DFT results

KYW2O8 (space group C2/c), (001) surface, ending in O over O and O by r2SCAN → outer atoms move out from slab middle (O) 0.29 Å
Mg2TaN3 (space group C2/m), (111) surface, ending in MgTaN2 over N by r2SCAN → outer atoms move out from slab middle (N) 0.07 Å, outer atoms move out from slab middle (Ta) -0.20 Å, outer atoms move out from slab middle (Mg) -0.04 Å
SnIrS (space group P21/c), (010) surface, ending in Sn over S by r2SCAN → outer atoms move out from slab middle (Sn) 0.17 Å
Ta2V2C3(100) slab (space group C2/m, monoclinic), terminated by half a layer of C, with Ta beneath by r2SCAN → outer atoms move out from slab middle (C) -0.14 Å